With r²SCAN, we obtain for CuPtCo(100) (I4mm, no. 107) (5.3 Å thin film) a specific surface energy of 1.9 J m⁻².
With r²SCAN, we obtain for RhRu5(100) (C2/m, no. 12) (4.7 Å thin film) a specific surface energy of 3.1 J m⁻².
Calculations on RhBa3(110) (Cmcm, no. 63) (12.2 Å thin film) with HSE (remark: doubtful: it includes the strain energy of another functional's geometry) yield a specific surface energy of 0.4 J m⁻².
With vdW-DF-cx, we obtain for Zn3Cd2S2Te3(11-20) (R3m, no. 160) (6.3 Å thin film) (remark: doubtful: it includes the strain energy of another functional's geometry) a specific surface energy of 0.4 J m⁻².
Calculations on the (001) surface of NbW (P4/nmm) (6.5 Å film) with HSE (remark: doubtful: it includes the strain energy of another functional's geometry) yield a specific surface energy of 3.2 J m⁻².
Calculations on GaIr3Y2(10-10) (P6_3/mmc, no. 194) (14.2 Å thin film) with r2SCAN+SOC (remark: doubtful: it includes the strain energy of another functional's geometry) yield a specific surface energy of 2.0 J m⁻².
Calculations on AlAgSe2(11-20) (P3m1, no. 156) (5.6 Å thin film) with r²SCAN yield a specific surface energy of 0.4 J m⁻².
With HISS+SOC, we obtain for the (100) surface of RbMgAgTe2 (I-4m2) (13.4 Å film) (remark: doubtful: it includes the strain energy of another functional's geometry) a specific surface energy of 0.3 J m⁻².
Calculations on the (100) surface of BaCoAuP (P4/nmm) (3.8 Å film) with LDA (remark: doubtful: it includes the strain energy of another functional's geometry) yield a specific surface energy of 1.3 J m⁻².
With SevenNet-0 (machine-learned potential), we obtain for the (100) surface of CuIn2PSe2 (I-4m2) (8.2 Å film) a specific surface energy of 0.4 J m⁻².
Calculations on ZnAgPdBa(11-20) (R3m, no. 160) (6.7 Å thin film) with rev-vdW-DF2 (remark: doubtful: it includes the strain energy of another functional's geometry) yield a specific surface energy of 0.8 J m⁻².
Calculations on the (100) surface of Cu2InAlSe4 (I-42m) (5.7 Å film) with PET-OMat-S (machine-learned potential) yield a specific surface energy of 0.6 J m⁻².
Calculations on In5YCa4(110) (P4/mmm, no. 123) (5.4 Å thin film) with HSE (remark: doubtful: it includes the strain energy of another functional's geometry) yield a specific surface energy of 0.7 J m⁻².
With r²SCAN, we obtain for Mn2ZrP2(100) (I4/mmm, no. 139) (3.8 Å thin film) (remark: doubtful: it includes the strain energy of another functional's geometry) a specific surface energy of 2.3 J m⁻².
Calculations on CdBeSSe(11-20) (P3m1, no. 156) (5.7 Å thin film) with GGA-PBEsol yield a specific surface energy of 0.2 J m⁻².
Calculations on Sn2NiPd(10-10) (P-3m1, no. 164) (13.9 Å thin film) with MACE-MPA-0 (machine-learned potential) yield a specific surface energy of 0.9 J m⁻².